DFT results

Calculations on Cu₃Sn (I4/mmm) with r2SCAN yield a density of states within about 0.2 eV of the Fermi energy of 0.228 states/eV per atom and a Fermi velocity averaged over the Fermi surface of 10.09 10⁵ m/s. With PBEsol, we obtain for PtAgSn₆ (R-3) a density of states within about 0.2 eV of the Fermi energy of 0.446 states/eV per atom.